Simulation summary

According to transition-state theory on r2SCAN+rVV10, the reaction [C8H17S]* + HfCp(NMe2)3 → NMe2* + [C8H17S]Hf(C5H5)(NMe2)2 (HfCp(NMe2)3 = (cyclopentadienyl)tris(dimethylamido)hafnium) at a full inhibitor layer of 1-octanethiol (bound by OctSH → C8H17S* + ½ H2; 5.7 per nm²), less one molecule per cell, on Ru (0001), bare (lateral cell area 1.57 nm², under 10 Pa of gas) (remark: not checked against measurements; from a constrained structure, not a true saddle; the reference layer relaxed to a lower form; with estimated vibrations) has a log10 of the pre-exponential factor for the reaction from the adsorbed state in s⁻¹ at 250 °C of 8.4 and a log10 of the forward rate constant from the adsorbed state (s⁻¹) at 250 °C of -43.8.

At the optB88-vdW//r2SCAN+rVV10 level, MoO2Cl2 adsorbed on a full inhibitor layer of trimethoxy(propyl)silane (bound by Si(nPr)(OMe)3 → SiC6H15O3* + ½ H2; 1.4 per nm²), less one molecule per cell, on bare Co(0001) (1.47 nm² cell) (remark: not checked against measurements) shows an adsorption energy of the intact molecule, negative when bound of -2.40 eV.

At the transition-state theory on optB88-vdW//r2SCAN+rVV10 level, the reaction AlEt3 → AlEt2* + Et* (AlEt3 = triethylaluminium) at a full inhibitor layer of aniline (bound by aniline → C6H6N* + ½ H2; 5.4 per nm²), less one molecule per cell, on bare Cu(111) (1.48 nm² cell, gas at 10 Pa) (remark: not checked against measurements; from a constrained structure, not a true saddle; with estimated vibrations) shows a log10 of the forward rate constant from the adsorbed state (s⁻¹) at 250 °C of -22.1.

At the transition-state theory on r2SCAN+rVV10 (no better than guessing on published processes) level, the initial uptake of tricarbonyl(trimethylenemethane)ruthenium with no inhibitor on bare TiC(100) versus amorphous SiO2 with 4.1 OH per nm² (precursor at 10 Pa) (remark: this method missed its lab check on sticking probabilities; first steps on ideal surfaces, not a film's selectivity; one patch of a glass that a learned potential made; the reference surface relaxed to a lower form; the slab has a lower form; this approach missed its lab check on selectivity; uptake on TiC(100) may be too low) shows a log₁₀(r(TiC(100))/r(SiO₂)), T = 150 °C of 7.4.

At the transition-state theory on optB88-vdW//r2SCAN+rVV10 level, MoO2Cl2 adsorbed on a full inhibitor layer of aniline (bound by aniline → C6H6N* + H*; 3.6 per nm²), less one molecule per cell, on bare CoSi₂(111) slab with a Si-Co-Si top trilayer (lateral cell area: 1.10 nm²) (remark: not checked against measurements; with estimated vibrations) shows an Arrhenius E_des for intact molecular desorption at 400 °C of 2.37 eV, a log10 of the first-order rate constant for molecular desorption in s⁻¹ at 250 °C of -3.6, a log10 of the first-order rate constant for molecular desorption in s⁻¹ at 400 °C of 1.5 and a log10 of the first-order rate constant for molecular desorption in s⁻¹ at 550 °C of 4.7.

At the r2SCAN+rVV10 level, tricarbonyl(trimethylenemethane)ruthenium adsorbed on Mo (110), bare (lateral cell area: 1.12 nm²) (remark: the adsorbed molecule has a nearly broken bond) shows a shortest distance from the molecule's Ru to the surface's Mo of 2.58 Å.

At the r2SCAN+rVV10 level, H2 adsorbed on amorphous Al2O3 with 7.2 OH per nm², carrying the product of O-H* + MoO2Br2 → O-MoO2Br* + HBr (1.11 nm² cell) (remark: one patch of a glass that a learned potential made; the slab has a lower form) shows a shortest distance from the molecule's H to the surface's O of 2.48 Å and a total Bader charge of the adsorbed molecule of 0.00 e.

At the transition-state theory on rev-vdW-DF2//r2SCAN+rVV10 level, the reaction [C4H10O3P]H* + Hf(NMe2)4 → [C4H10O3P]Hf(NMe2)3* + HNMe2 (Hf(NMe2)4 = tetrakis(dimethylamido)hafnium) at a full inhibitor layer of butylphosphonic acid (bound by BuPO3H2 + OH* → PC4H10O3* + H2O; 4.5 per nm²), less one molecule per cell, on hydroxylated monoclinic ZrO2(-111), with 4.5 bridging OH per nm² (1.33 nm² cell, gas at 10 Pa) (remark: not checked against measurements; the reference layer relaxed to a lower form; the top may be a constrained point on the way into the layer; with estimated vibrations) shows a kB T² d ln k/dT for the reaction from the adsorbed state at 250 °C of 0.20 eV, a log10 of the forward rate constant from the adsorbed state (s⁻¹) at 250 °C of 9.2 and a log10 of the probability of reaction per gas-surface collision at 250 °C of -3.5.

According to HSE06-D3(BJ)//r2SCAN+rVV10, tetrakis(dimethylamido)hafnium adsorbed on a full inhibitor layer of butanethiol (bound by BuSH + OH* → C4H9S* + H2O; 5.5 per nm²) on hydroxylated w-ZnO(0001) with 5.6 bridging OH nm⁻² (lateral cell area: 1.44 nm²) (remark: not checked against measurements; the polar slab has an unscreened field) has an adsorption energy of the intact molecule, negative when bound of -0.56 eV.

At the HSE06-D3(BJ)//r2SCAN+rVV10 level, SiCl4 adsorbed on Si₀.₅Ge₀.₅(100)-(2×1) slab with one Cl adsorbed on each atom of the surface dimers (lateral cell area: 1.22 nm²) (remark: not checked against measurements; one random arrangement of the alloy) shows an adsorption energy of the intact molecule, negative when bound of -0.36 eV.

According to transition-state theory on r2SCAN+rVV10, the reaction O-H* + Mo(MeCp)(CO)2(NO) → O-Mo(CO)2(NO)* + MeCpH (Mo(MeCp)(CO)2(NO) = dicarbonyl(methylcyclopentadienyl)(nitrosyl)molybdenum) at a full inhibitor layer of (dimethylamino)trimethylsilane (bound by SiMe3(NMe2) + H* → SiC3H9* + C2H7N; 2.8 per nm²), less one molecule per cell, on a-SiO₂ (4.1 OH/nm²) (lateral cell area 1.45 nm², under 10 Pa of gas) (remark: not checked against measurements; from a constrained structure, not a true saddle; includes a rearrangement of the surface; one patch of a glass that a learned potential made; the slab has a lower form; with estimated vibrations) has a decadic logarithm of the reverse reaction rate constant, k in s⁻¹, at 250 °C of 9.1.

At the optB88-vdW//r2SCAN+rVV10 level, H2 adsorbed on a full inhibitor layer of ethanol (bound by EtOH + OH* → C2H5O* + H2O; 3.4 per nm²) on amorphous MoO₃ with an OH density of 4.1 nm⁻², as a model of native Mo oxide (lateral cell area: 1.46 nm²) (remark: r2SCAN+rVV10 missed its lab check on layers' densities and losses; one patch of a glass that a learned potential made) shows an adsorption energy of the intact molecule, negative when bound of -0.17 eV.

At the transition-state theory on rev-vdW-DF2//r2SCAN+rVV10 (no better than guessing on published processes) level, the initial uptake of RuO4 with no inhibitor on H-passivated Si₀.₅Ge₀.₅(100)-(2×1) surface, one H on each dimer atom, against amorphous SiO₂ with an OH density of 4.1 per nm² (precursor supplied at 10 Pa) (remark: this method missed its lab check on sticking probabilities; first steps on ideal surfaces, not a film's selectivity; one patch of a glass that a learned potential made; the limits are for a further step that takes 1 s or no time; the slab has a lower form; this approach missed its lab check on selectivity) shows a lower limit of the log10 uptake rate ratio (H-terminated SiGe to SiO₂) at 150 °C of 12.1, a lower limit of the log10 uptake rate ratio (H-terminated SiGe to SiO₂) at 250 °C of 10.4, a lower limit of the log10 uptake rate ratio (H-terminated SiGe to SiO₂) at 350 °C of 9.1, an upper limit of log10(uptake rate on H-terminated SiGe / uptake rate on SiO₂) at 150 °C of 24.6, an upper limit of log10(uptake rate on H-terminated SiGe / uptake rate on SiO₂) at 250 °C of 22.8 and an upper limit of log10(uptake rate on H-terminated SiGe / uptake rate on SiO₂) at 350 °C of 21.4.

According to optB88-vdW//r2SCAN+rVV10, triisobutylaluminium adsorbed on a full inhibitor layer of butanethiol (bound by BuSH → C4H9S* + ½ H2; 6.1 per nm²), less one molecule per cell, on bare W(110) (1.48 nm² cell) (remark: not checked against measurements; the reference layer relaxed to a lower form) has an adsorption energy of the intact molecule, negative when bound of -1.01 eV.

At the transition-state theory on r2SCAN+rVV10 level, HfCl4 adsorbed on a full inhibitor layer of methanethiol (bound by MeSH + OH* → CH3S* + H2O; 3.3 per nm²) on a-HfO₂ (6.7 OH/nm²) (lateral cell area: 1.19 nm²) (remark: not checked against measurements; one patch of a glass that a learned potential made; with estimated vibrations) shows an Arrhenius E_des for intact molecular desorption at 250 °C of 1.48 eV, a log10(ν_des / s⁻¹) for desorption of the intact molecule at 250 °C of 17.7, a log10 of the first-order rate constant for molecular desorption in s⁻¹ at 150 °C of 0.0, a log10 of the first-order rate constant for molecular desorption in s⁻¹ at 250 °C of 3.4 and a log10 of the first-order rate constant for molecular desorption in s⁻¹ at 350 °C of 5.7.

According to optB88-vdW//r2SCAN+rVV10, the reaction HfCp(NMe2)3 → C11H22HfN3* + H* (by C-H scission; HfCp(NMe2)3 = (cyclopentadienyl)tris(dimethylamido)hafnium) on bare W-terminated (0001) surface of WC (lateral cell area: 0.88 nm²) (remark: r2SCAN+rVV10 missed its lab check on barriers; crowded by its periodic images) has an Ea from the adsorbed state of 0.58 eV and an ETS relative to the separated reactants of -2.55 eV.

At the r2SCAN+rVV10 level, the reaction O-H* + Hf(OiPr)4 → O-Hf(OiPr)3* + iPrOH (Hf(OiPr)4 = tetraisopropoxohafnium) on TiN(111) + 1 ML O (next-layer N sites) + 1/3 ML H (on O) (lateral cell area: 1.62 nm²) (remark: not checked against measurements) shows a reaction energy from the separated reactants to the adsorbed products of -2.75 eV, an overall energy change of reaction from isolated reactants to isolated products of -1.45 eV and a product desorption energy of 1.30 eV.

According to HSE06-D3(BJ)//r2SCAN+rVV10, the reaction Ru(EtCp)* + H2 → RuH(EtCp)* + H* (with that H on an atom that held the fragment) on Cu2O(100) with 5.6 bridging OH per nm² (a model of copper's native oxide), carrying the product of O-H* + Ru(EtCp)(dmpd) → O-Ru(EtCp)* + Hdmpd (lateral cell area: 1.43 nm²) (remark: not checked against measurements; the precursor's own reaction is doubtful) has an ETS relative to the separated reactants of 0.74 eV and a reaction energy from the separated reactants to the adsorbed products, with the surface annealed of -0.32 eV.

According to rev-vdW-DF2//r2SCAN+rVV10, the reaction Ru(cymene)(chd·H)* + H2 → RuH(cymene)* + chd·H2 on AlN(0001), with NH2 on three in four of the top Al atoms and NH3 on the rest, carrying the product of N-H* + Ru(cymene)(chd) → N-Ru(cymene)(chd·H)* (lateral cell area: 1.00 nm²) (remark: not checked against measurements; the polar slab has an unscreened field; the precursor's own reaction is doubtful) has a reaction energy from the separated reactants to the adsorbed products of -0.82 eV, an overall energy change of reaction from isolated reactants to isolated products of -0.04 eV, a reaction energy between isolated reactants and isolated products, surface annealed of -0.44 eV and a product desorption energy of 0.78 eV.

According to rev-vdW-DF2//r2SCAN+rVV10, (ethylcyclopentadienyl)(pyrrolyl)ruthenium adsorbed on Pt (111), bare (lateral cell area: 1.07 nm²) (remark: this method missed its lab check on desorption; a lower, reacted state exists; its electronic state is in doubt) has an adsorption energy of the intact molecule, negative when bound of -1.94 eV.

According to RPBE//r2SCAN+rVV10, an inhibitor layer of (dimethylamino)trimethylsilane (bound by SiMe3(NMe2) → SiC5H14N* + ½ H2) on Ir (111), bare (lateral cell area: 1.59 nm²) (remark: r2SCAN+rVV10 missed its lab check on layers' densities and losses) has a ΔE per molecule added, θ = 0 → 0.6 nm⁻² of 0.87 eV.

According to transition-state theory on ωB97M-V//r2SCAN+rVV10, the reaction Hf(OtBu)4 → Hf(OtBu)3* + OtBu* (with one of the surface's OH pulled off it and onto the Hf in the product's settled form; Hf(OtBu)4 = tetrakis(tert-butoxo)hafnium) on a-InGaZnO₄ (6.9 OH/nm²) (lateral cell area 2.33 nm², under 10 Pa of gas) (remark: r2SCAN+rVV10 missed its lab check on sticking probabilities; a lower path may exist; includes a rearrangement of the surface; one patch of a glass that a learned potential made; the adsorbed molecule has a nearly broken bond; the slab has a lower form; with estimated vibrations) has a log10 of the forward rate constant from the adsorbed state (s⁻¹) at 250 °C of -4.1.

At the transition-state theory on HSE06-D3(BJ)//r2SCAN+rVV10 level, the reaction [C4H9O3P]H* + HfCl4 → [C4H9O3P]HfCl3* + HCl at a full inhibitor layer of butylphosphonic acid (bound by BuPO3H2 → PC4H10O3* + H*; 2.8 per nm²) on wurtzite CoO(0001) with 5.7 bridging OH per nm² (a model of cobalt's native oxide) (1.40 nm² cell, gas at 10 Pa) (remark: not checked against measurements; from a constrained structure, not a true saddle; the rate leaves out the wait in a deeper state, so may be far too fast; the top is only an upper limit; the top may be a constrained point on the way into the layer; with estimated vibrations) shows a kB T² d ln k/dT for the reaction from the adsorbed state at 250 °C of 0.82 eV and a log10 of the probability of reaction per gas-surface collision at 250 °C of 0.0.

At the transition-state theory on optB88-vdW//r2SCAN+rVV10 level, the reaction Ru(chd)(CO)3 → Ru(chd)(CO)2* + CO* (Ru(chd)(CO)3 = tricarbonyl(1,3-cyclohexadiene)ruthenium) on bare cubic TaN(100), distorted (1.54 nm² cell, gas at 10 Pa) (remark: r2SCAN+rVV10 missed its lab check on sticking probabilities; a structure isn't fully relaxed; its electronic state is in doubt; the ideal slab's distortion is peculiar to this cell; the product can fall back, so it assumes a further step that takes 1 s; the saddle may be that of another motion) shows a log10 of the net turnover frequency in s⁻¹ at 150 °C, neglecting competing reactions of -1.9, a log10 of the net turnover frequency in s⁻¹ at 250 °C, neglecting competing reactions of -1.2, a log10 of the net turnover frequency in s⁻¹ at 350 °C, neglecting competing reactions of -0.6 and a log10 of the net turnover frequency in s⁻¹ at 450 °C, neglecting competing reactions of -0.3.

According to transition-state theory on rev-vdW-DF2//r2SCAN+rVV10, the reaction O-H* + Ru(tmm)(CO)3 → O-Ru(CO)3(tmm·H)* (Ru(tmm)(CO)3 = tricarbonyl(trimethylenemethane)ruthenium) at a full inhibitor layer of (dimethylamino)trimethylsilane (bound by SiMe3(NMe2) + H* → SiC3H9* + C2H7N; 3.4 per nm²), less one molecule per cell, on dimerized Si(100)-(2×1) slab bearing one OH per dimer along one side of the row and one H per dimer along the other (lateral cell area 1.18 nm², under 10 Pa of gas) (remark: not checked against measurements; the product can fall back, so it assumes a further step that takes 1 s; with estimated vibrations) has a log10 of the net turnover frequency in s⁻¹ at 150 °C, neglecting competing reactions of -18.4, a log10 of the net turnover frequency in s⁻¹ at 250 °C, neglecting competing reactions of -17.5 and a log10 of the net turnover frequency in s⁻¹ at 350 °C, neglecting competing reactions of -16.9.

At the optB88-vdW//r2SCAN+rVV10 level, H2 adsorbed on product state of O-H* + Mo(C₆H₆)₂ → O-Mo(C₆H₆)(C₆H₆·H)* on amorphous Ta₂O₅ with 4.7 OH per nm² (lateral cell area: 1.27 nm²) (remark: not checked against measurements; one patch of a glass that a learned potential made; the slab has a lower form) shows an adsorption energy of the intact molecule, negative when bound of -0.10 eV.

According to r2SCAN+rVV10, the reaction Ru(EtCp)2 → C14H17Ru* + H* (by C-H scission; Ru(EtCp)2 = bis(ethylcyclopentadienyl)ruthenium) at a full inhibitor layer of aniline (bound by aniline → C6H6N* + ½ H2; 3.0 per nm²) on Rh (111), bare (lateral cell area: 0.99 nm²) (remark: not checked against measurements; r2SCAN+rVV10's magnetism here may be an artefact) has an ETS relative to the separated reactants of 0.74 eV, a change in transition-state energy on inhibition, inhibited minus uninhibited, most favourable site on each surface of 2.60 eV and a reaction energy from the separated reactants to the adsorbed products of 0.49 eV.

At the transition-state theory on optB88-vdW//r2SCAN+rVV10 level, tetrakis(dimethylamido)hafnium adsorbed on a full inhibitor layer of aniline (bound by aniline + OH* → C6H6N* + H2O; 3.3 per nm²), less one molecule per cell, on hydroxylated (0001) surface of hexagonal La₂O₃ with 10.0 OH groups per nm² (lateral cell area 1.20 nm², under 10 Pa of gas) (remark: not checked against measurements; the slab has a lower form; the surface has many forms, and lower ones may exist; with estimated vibrations) shows a log10 of the equilibrium site occupancy (fraction of sites) by the intact molecule at 250 °C, neglecting reactions of -5.0.